* CoO [P63mc], (10-10) surface, 14.9 Å film: PBEsol (remark: not the ground state; doubtful) total magnetic moment per atom 0.7 Bohr magnetons per atom
* strontium manganese rhodium germanide (SrMnRhGe2), film with its surfaces parallel to the (100) planes, approximately 8 Å thick: HISS total magnetic moment per atom 0.7 Bohr magnetons per atom
* rhombohedral Co3PtCu3 intermetallic [R3m], (11-20)-oriented surface, slab thickness = 5.1 Å: vdW-DF2 total magnetic moment per atom 0.8 Bohr magnetons per atom
* Mn4FePtNi4 intermetallic, film with its surfaces parallel to the (110) planes, approximately 9 Å thick, indexed in the unit cell of the ordered structure: HISS total magnetic moment per atom 2.4 Bohr magnetons per atom